Q: What does RPBE//r²SCAN+rVV10 give for the etch step (*Si)3Si• + IF5(g) → (*Si)3SiF + IF4(g) (the dangling bond taking F from IF5) on H/Si(111) at a coverage of one H on every top-layer Si atom (1.15 nm² cell) (remark: not checked against measurements; a state is metallic, and so sensitive to the k-mesh)?
A: The relative energy of the adsorbed product state (separated reactants = 0) is -2.23 eV and the energy required to desorb the volatile reaction product is 0.25 eV.